Calculated properties

Q: What does LDA (CP2K, on a learned potential's structure, mesh ang: 28, transmission mesh ang: 130) give for a Σ5(210) copper grain boundary with the atom at its most crowded site removed?
A: The specific resistance is 0.143 fΩ m².

Task: estimate the r2SCAN result for substitutional Ga on Si site 7 (7 Ti and 3 Si neighbors) in the film of the amorphous Ti0.50Si0.50/Si contact (sample 6).
Answer: volume added by the dopant 2.61 Å³, energy left once the dopant is taken out 0.00024 eV and volume change left once the dopant is taken out, in size 0.23 Å³

Q: What does LDA (VASP, on a learned potential's structure, mesh ang: 45) give for the Mo Σ13(134) grain boundary?
A: The boundary energy is 1.949 J/m².

Task: estimate the r2SCAN result for a-Zr0.50Si0.50/Si contact sample 2 with interstitial P in the film (site 2, neighbors: 3 Zr, 3 Si).
Answer: volume added by the dopant 4.47 Å³, energy left once the dopant is taken out -0.00084 eV and volume change left once the dopant is taken out, in size 0.26 Å³

Task: estimate the PET-MAD (a learned potential) result for oxygen on a monolayer of Ru on Rh on Ru(0001) at -1% strain.
Answer: O adsorption energy at 1/4 ML -3.76 eV, O adsorption energy from 1/4 to 1/2 ML -3.45 eV, O adsorption energy from 1/2 to 1 ML -2.51 eV and upright O vibration at 1/4 ML 531 cm⁻¹

Task: estimate the HSE06 result for Ge hopping along O-Si⁴⁺-O in amorphous SiO2, model A (around 9: Si-O-Si 123° and 127°) at -10.0% strain.
Answer: formation energy relative to the atom in crystalline Si 4.55 eV

Task: estimate the r2SCAN (CP2K, on a learned potential's structure, mesh ang: 28, transmission mesh ang: 130) result for a (10-13) grain boundary in Ru, second form, with C in hole 2.
Answer: specific resistance 0.75 fΩ m²

Task: estimate the HSE06 (VASP) result for O2 on Nb(110) with 3/4 ML O*.
Answer: O2 dissociation barrier 0.03 eV, O2 dissociative adsorption energy -7.14 eV and work function before O2 arrives 5.45 eV

Task: estimate the kinetic Monte Carlo on r2SCAN (our DFT code, runs: 64) result for oxygen on the (111) face of iridium after a 1-langmuir dose of O2 at 450 K.
Answer: oxygen coverage 0.03 ML

Q: What does HSE06 (CP2K, on a learned potential's structure, auxiliary basis: admm-tz2p, spin orbit: False) give for the O–Ge_Si–O hop of Pb at Si(111)/SiO2 (model A, site 1, Ge at the Si⁴⁺ position, θ(Si–O–Si) = 117°, 117°)?
A: The formation energy relative to the atom in crystalline Si is 0.25 eV.

Task: estimate the r2SCAN result for a-Mo0.33Si0.67/Si contact sample 3 with interstitial In in the film (site 2, neighbors: 1 Mo, 7 Si).
Answer: volume added by the dopant 9.14 Å³, energy left once the dopant is taken out 0.00015 eV and volume change left once the dopant is taken out, in size 0.044 Å³

Task: estimate the r2SCAN result for a Σ9(221) boundary in copper with sulfur replacing the host atom at the tightly packed site.
Answer: segregation energy per defect -0.55 eV, boundary energy 0.41 J/m², excess volume 1.05 Å and specific resistance 0.696 fΩ m²

Task: estimate the r2SCAN (our DFT code, on VASP's structure) result for the In-for-Si substitution in layer 2 of a-Ti0.33(Si,Ge)0.67/Si0.5Ge0.5 interface sample 4 (site 1, NN: 1 Ge + 3 Si).
Answer: segregation energy from the bulk -0.98 eV and shift of the electron barrier 0.226 eV

Task: estimate the HSE06+SOC result for substitutional Sb on Si site 4 (1 Ti and 4 Si neighbors) in layer 2 of the a-Ti0.50Si0.50/Si interface (sample 15).
Answer: segregation energy from the bulk -0.7 eV and shift of the electron barrier -0.290 eV

Task: estimate the HSE06 (our DFT code, on a learned potential's structure, mesh ang: 32) result for a Σ = 17 (410) CSL boundary in copper whose large-volume site is occupied by a substitutional oxygen impurity.
Answer: segregation energy per defect -0.77 eV

Task: estimate the r2SCAN result for a Σ3(111) molybdenum grain boundary with sulfur segregated to interstitial site 1.
Answer: excess volume 0.936 Å and specific resistance 1.252 fΩ m²